DFT results

HISS run on monoclinic At2I (#5) finished: computed band gap = 1.7 eV
GFN1-xTB (tight binding) run on trigonal Al3P2As (#156) finished: bulk modulus = 69 GPa
rVV10 run on trigonal HfSnPtS6 (#156) finished: computed smallest direct gap = 1.338 eV
r2SCAN run on tetragonal HfCu6Ga (#123), using the HfRh6Ga cell parameters finished: computed band gap = 0.0 eV
BEEF-vdW run on cubic Rb2CaZnF6 (#225) (remark: doubtful) finished: hole mass (harmonic mean over directions) = 2.083 m_e
PBEsol run on tetragonal YSc2GaO (#123) finished: density of states within about 0.2 eV of the Fermi level = 0.645 states/eV per atom, shear modulus (Hill average) = 61.73 GPa, Young's modulus (Hill average) = 154.8 GPa, elastic constant C11 = 192.2 GPa, elastic constant C12 = 81.79 GPa, elastic constant C13 = 46.88 GPa
HSE06 run on MgInBr2Cl (P4/mmm), +3% uniaxial strain along [110], other dimensions held finished: computed band gap = 3.6 eV
r2SCAN run on monoclinic Mg5S2SeTe2 (#8) finished: highest zone-centre vibration of the computed cell = 348.7 cm⁻¹
MACE-MPA-0 (machine-learned potential) run on tetragonal YNbO4 (yttrium niobate) (#141) finished: energy of formation = -3.2 eV/atom
SG4 run on tetragonal KCuC2 (#123) finished: mean electron mass = 0.54 m_e
HSE06 run on tetragonal La3RuZn2 (#123), -2.4% biaxial strain parallel to (001), zero out-of-plane strain finished: lowest optical phonon at the zone centre (negative if imaginary) = 55.38 cm⁻¹
r2SCAN run on AuAg4 (I4/m), at 5 GPa finished: change in volume = -3.900 %
r2SCAN run on Ta8AlGaGe2 (P422), +1.2% biaxial strain in the (001) plane finished: volume = 17 Å³/atom
r2SCAN run on tetragonal La2W4PbSiGe2C2 (#107) finished: density = 11.13 g/cm³, mean distance to the nearest neighbour = 2.404 Å, lattice constant a = 6.047 Å, lattice constant c = 11.57 Å, mean distance from Ge to its 5 nearest neighbours = 2.654 Å, mean distance from Pb to its 5 nearest neighbours = 2.797 Å
SevenNet-l3i5 (machine-learned potential) run on tetragonal Sr2Co2GaGe (#99) (remark: without LO-TO splitting) finished: top optical phonon = 252 cm-1
r2SCAN run on Hg5Se4Te (R3m), -2.4% uniaxial strain along [0001] finished: mean transverse strain = 0.751 %
optB88-vdW run on tetragonal YAuCu (#107) finished: density of states within about 0.2 eV of the Fermi level = 0.391 states/eV per atom, mean Fermi velocity = 6.090 10⁵ m/s
LDA run on Pb5S2Te3 (C2/m) finished: lowest optical phonon at the zone centre (negative if imaginary) = 17.42 cm⁻¹
HSE06 run on tetragonal Mg4RhCu (#97) finished: energy of formation = -0.4 eV/atom
PBEsol+D3(BJ) run on tetragonal SrZn2GaGe (#107) finished: energy of formation = -0.4 eV/atom
PET-OMat-S (machine-learned potential) run on tetragonal RhPtNi2Ge2 (#99) finished: energy of formation = -0.4 eV/atom
r2SCAN run on orthorhombic Sc4Zn3CuSn4 (#44) (remark: without LO-TO splitting) finished: top optical phonon = 232 cm-1
HSE03+SOC run on orthorhombic Ta2NbSi (#40), biaxial ε∥ = -1%, (010) plane finished: computed band gap = 0.0 eV
PBEsol run on tetragonal PtNiCuAl3 (#99) finished: bulk modulus = 165 GPa